Calculated properties

Crystal	Symmetry	Theory	Lowest zone-centre optic mode frequency (negative when imaginary) [cm-1]
cubic RbPbI3	Pm-3m	AM05	-30.49